harmonic transition-state theory on r²SCAN+rVV10//rev-vdW-DF2 gives CH3CH2OH(ads) → CH3CHOH(ads) + H(ads) on Mo(110) at a F precoverage of 10.7 nm⁻² (surface cell area 1.12 nm²) (remark: the same calculation in rev-vdW-DF2 missed its lab check on clean surfaces' barriers; the layer has a lower arrangement that the search missed; the barrier may be too high, as the path starts above the reactants' lowest state; the layer rearranges into a higher form than its reference, and a lower one may exist) a 200 °C forward rate constant, log10(k/s⁻¹) of 2.1, a 300 °C forward rate constant, log10(k/s⁻¹) of 3.9 and a 400 °C forward rate constant, log10(k/s⁻¹) of 5.3.
harmonic transition-state theory on RPBE//rev-vdW-DF2 gives cyclo[CCHCHCHCHCH]* + O* → cyclo[CCCHCHCHCH]* + OH* on Ru(0001) a log10 of the forward rate constant in site⁻¹ s⁻¹ at 200 °C and unit coverages of -4.8, a log10 of the forward rate constant in site⁻¹ s⁻¹ at 300 °C and unit coverages of -1.7, a log10 of the forward rate constant in site⁻¹ s⁻¹ at 400 °C and unit coverages of 0.5 and a log10 of the reverse rate coefficient in s⁻¹ per surface site at 300 °C, for unit coverages of the reacting species of 2.1.